Σ13(510) grain boundary in Cu with S in hole 1 and its tight atom taken out
functional: PET-MAD (a learned potential)
grain boundary segregation energy per defect: -0.789 eV
excess volume per unit area: 0.799 Å

Σ7 (123) boundary in copper with carbon occupying interstitial position 2
functional: r2SCAN (VASP, on a learned potential's structure, coarse mesh)
grain boundary segregation energy per defect: -0.679 eV
grain boundary excess energy: 0.545 J m-2